Simulation summary

Task: estimate the r²SCAN+SOC result for the (001) surface of LiLaSn2 (Cmcm) (11.3 Å film) (remark: doubtful: it includes the strain energy of another functional's geometry).
Answer: surface energy σ 0.68 J m-2

Q: What does r2SCAN meta-GGA give for Ir$_{2}$LaGe$_{2}$ (P4/nmm)?
A: The volume per atom is 18.7 Å^3/atom.

Q: What does r2SCAN meta-GGA give for Ni substituting for Pt (next to 1 Mn and 11 Pt) in MnPt8 (I4/mmm) (1 in 24)?
A: The unit-cell edge length a is 8.311 Å, the unit-cell parameter c is 3.911 Å, the doped-site bond distance d$_{avg}$, averaged over the 12 nearest neighbours is 2.746 Å and the relative variation of the volume per atom is -0.856 %.

Q: What does HSEsol give for a neutral V$_{Ru}$ center in CoRuY$_{2}$Si$_{2}$ (P-4m2) (24-atom cell)?
A: The density of states within about 0.4 eV of the Fermi energy is 0.395 states/eV per atom.

Q: What does r2SCAN meta-GGA give for Fe$_{2}$Si(11-20) surface (P-3m1) (7.8 Å film)?
A: The net magnetization is 1.33 μ_B/atom.

Task: estimate the r2SCAN meta-GGA result for IrCu3Al6 (P3m1).
Answer: volume per atom 14.9 Å^3/atom

Task: estimate the DFT (PBEsol) result for a (001) film of Ni4Au2Si7 (about 8 Å thick, with Co for the outermost Ni).
Answer: work function Φ 4.88 eV

Q: What does DFT (PBEsol) give for Pt$_{2}$Fe(10-10) surface (P6$_{3}$/mmc) (14.9 Å film)?
A: The surface energy σ is 2.03 J m-2.

Q: What does PET-OMat-S (machine-learned potential) give for a neutral V$_{N}$ center (site 1 of 3) in Al$_{2}$Ga$_{6}$N$_{3}$As$_{5}$ (P1) (32-atom cell, from the pure elements)?
A: The E$_{form}$ is 1.52 eV.

Q: What does r2SCAN meta-GGA give for Ga$_{6}$InAs$_{7}$ (Imm2)?
A: The unit-cell edge length a is 4.049 Å, the unit-cell parameter b is 28.37 Å and the unit-cell parameter c is 5.728 Å.

Q: What does optB88-vdW give for a Bi$_{Sb}$ center in Au$_{3}$La$_{3}$Sb$_{4}$ (I-43d) (1 in 16) (remark: doubtful: it includes the strain energy of another functional's geometry)?
A: The ΔE$_{sub}$ is 0.33 eV.

Q: What does OFR2 give for Be substituting for Ni in Ni2B (I4/mcm) (1 in 16)?
A: The density of states within about 0.4 eV of the Fermi energy is 0.586 states/eV per atom.